Computed values

compound	symmetry	theory	electron–phonon coupling constant λ	partial λ of the lowest three phonon branches relative to λ_tot [%]	SC transition temperature with 4f magnetism ignored [K]	anisotropic superconducting T_c neglecting 4f magnetic moments [K]	T_c (McMillan, no 4f moments) [K]	T_c (Allen-Dynes, no 4f moments) [K]
Tm3Ni6Ga2	Im-3m, #229	r²SCAN	0.37	4	0.15	0.24	0.17	0.17